Simulation summary

We ran DFT-PBEsol on Au3In3N2Bi2 (space group P4mm) and found that its atomic volume is 20.7 Å3/atom. When ZrSi3C2Ge2 (space group P3m1) is calculated with DFT-PBE, the atomic volume is 15.1 Å3/atom.